Calculated properties

Calculations on a SSc6Se2(10-3) slab (space group P21/c) with r²SCAN yield a γ_surf of 1.07 J/m2.

Calculations on Sc3HgN (space group Pm-3m) with r²SCAN yield a net magnetization of 0.00 μB per atom.

Calculations on a NiTi2V2(110) slab (space group I4/mmm) (no spin) with r²SCAN yield a γ_surf of 2.28 J/m2.

Calculations on beta-Al2O5Ti (space group Cmcm) with r²SCANh yield a computed energy gap of 4.44 eV.